Within DFT (r2SCAN), cubic HfV2O7 (Pa-3) is found to have an enthalpy of formation of -2.9 eV per atom.
A (31-1)-oriented surface of SrCa3O4 (C2/m) was studied in DFT (r2SCAN) (remark: with the H2O split), where its E_ads (H2O, metal/metalloid ion site) equals -1.28 eV and its ΔΔE_ads(H2O − NH3) at a metal/metalloid ion site equals -0.75 eV.
The (101) surface of Cu6Zn3Si (P21/m) was studied in the study of adsorption in BEEF-vdW (on RPBE's structures), where its standard deviation of the sulfur adsorption energy over the BEEF-vdW ensemble equals 0.18 eV.
CsPaO3 (Pm-3m) was studied in hybrid DFT (HSE06), where its calculated minimum direct band gap equals 4.93 eV.
Nb9O21(AsO4) (I-4) was studied in r2SCAN+rVV10, where its enthalpy of formation equals -2.8 eV per atom.
Ruddlesden–Popper Cs3Pb2Br7 was studied in r2SCAN+rVV10, where its mass per unit volume equals 4.50 g/cc, its ΔE vs. competing phases equals 31 meV atom⁻¹ and its cohesive energy (E_coh) equals 3.13 eV per atom.
Ca6SnO8 (Fm-3m) was studied in hybrid DFT (HSE06), where its calculated minimum direct band gap equals 4.92 eV.
Within derived from HSE06, and from the study of self-trapping (r2SCAN, with the carrier's self-interaction removed), with any spin-orbit correction, MgGa2SiN4 (Pmn2_1) is found to have a calculated bandgap with any SOC correction, minus the depth of the hole polaron level of 3.74 eV.
Within r2SCAN+rVV10, BaPt (P6_3/mmc) is found to have a mass per unit volume of 9.24 g/cc, a ΔE vs. competing phases of -31 meV atom⁻¹, a cohesive energy (E_coh) of 5.03 eV per atom and a Fermi-level density of states of 0.24 per eV per atom.
Within DFT (r2SCAN), La3Co2Al3 (C2/m) is found to have an average volume per atom of 22 Å³/atom.
Ni6S5 (Cmc2_1) was studied in DFT (r2SCAN), where its enthalpy of formation equals -0.4 eV per atom. Measurements on Ni6S5 (phase not stated) find a formation enthalpy of -105.6 kcal/mol (298 K).
Within DFT (PBEsol), Hf3Ge (P42/n) is found to have an enthalpy of formation of -0.5 eV per atom.
cubic CdS (F-43m) was studied in DFT (r2SCAN), where its bulk elastic modulus equals 60 GPa. Measurements on CdS (P63mc) find a bulk modulus of 62 GPa.
NaMn4N4 (I4/m) was studied in DFT (r2SCAN), where its maximum on-site magnetic moment equals 2.77 Bohr magnetons, its net magnetization equals 0.00 T, its absolute spin polarisation at the Fermi level equals 0.00 % and its min(E_non-FM) − EFM equals -309 meV per magnetic atom.
V_Ga^{0} in Ag2GaAlSe4 (I-4) (Ga-rich) was studied in r2SCAN+rVV10, where its energy of formation equals 4.1 eV.
UNi4Zn (F-43m) was studied in DFT (r2SCAN), where its mass per unit volume equals 11.20 g/cc, its ΔE vs. competing phases equals -11 meV atom⁻¹, its cohesive energy (E_coh) equals 4.52 eV per atom and its Fermi-level density of states equals 1.06 per eV per atom.
Within r2SCAN+rVV10, Y6Co2In (Immm) is found to have a total magnetic moment per atom of 0.0 μB per atom.
The (130) surface of Sc4SbS2 (Cmcm) was studied in DFT (r2SCAN), where its ΔE_ads of undissociated NH3 at the r²SCAN level equals -1.07 eV.
Within DFT (r2SCAN), a (100)-oriented surface of Nd6DySe8 (Fm-3m) is found to have a ΔE_ads of undissociated H2 at the r²SCAN level of -0.12 eV.
ScAl31Sb16P16 (C2) was studied in HSEsol, where its average volume per atom equals 24 Å³/atom.
Ba7Sn(BO3)6 (R-3) was studied in DFT (r2SCAN), where its calculated bandgap equals 4.3 eV.
CeNi2Al5 (Immm) was studied in DFT (r2SCAN), where its E_surf for the lowest-energy termination of the most easily formed face equals 1.28 J/m² and its work function ϕ of the energetically favoured termination of the easiest-to-form crystal face equals 4.30 eV.
Pd2P2O7 (C2/c) (start: r²SCAN) was studied in GW (G0W0 from r2SCAN), where its calculated bandgap equals 3.0 eV.
Within DFT (r2SCAN), a (210)-oriented surface of SnSi7 (P-43m) is found to have a surface energy per unit area of 1.3 J/m².